Simulation summary

Crystal & Symmetry & System & Method & Remark & E_a for Ag diffusion (perfect lattice, DFT-corrected MLIP-MD) [eV] \\
\hline
Ba3Ag4S5 & R-3m & - & PET-MAD corrected by r²SCAN+rVV10, by classical dynamics & - & 0.42 \\
Cs3Ag3I2Br4 & I-4m2 & element: Ag, temperature: 600, vacancies: 0 & PET-MAD corrected by r²SCAN+rVV10, by classical dynamics & the mean slope of a curved Arrhenius plot & 0.11 \\